First-principles data

r²SCAN+rVV10 predicts that 2H-VSe2 [P63/mmc] has an energy per unit area required to peel a layer from the bulk of 21.6 meV Å⁻².

r²SCAN predicts that Co1 Ge1 Li1 Ti1 [F-43m, cubic] has an average volume per atom of 12.1 Å³ per atom.

HSE predicts that Zn2I3F [Cmc21] has a formation energy per atom of -1.14 eV per atom.

r²SCAN predicts that Mg1 P2 Sn1 [Pna2_1, orthorhombic] has a D_calc of 3.40 g/cm^3, an energy relative to competing phases of -7 meV atom⁻¹ and a cohesive energy Ec of 3.35 eV per atom.

QSGW predicts that MgO [Fm-3m] has a QSGW direct band gap of 9.73 eV. As measured, it has a band gap of 7.8 eV (rock-salt, approximate).

LDA gives La7Nb [Fm-3m] a G of 19 GPa and an E of 49 GPa.

r²SCAN+rVV10 gives a (013)-oriented surface of Al1 Cr1 Sb2 [Imm2, orthorhombic] a γ_surf of 0.92 J/m².

r²SCAN gives AlB2-type yttrium disilicide a calculated electronic band gap of 0.00 eV. When YSi2 (phase not stated) is measured, the band gap is 0 eV (metallic, no gap).